Simulation summary

## monoclinic InGaAl4Sb2As4 (Cm)
r2SCAN results
heat of formation: -0.42 eV/atom

## hexagonal MnFe6Ge6 (P6/mmm)
r2SCAN results
remark: doubtful
heat of formation: -0.04 eV/atom